Simulation summary

- HfSc2Pt2Ag3 (space group Amm2): DFT-PBEsol atomic volume 18.4 Å³/atom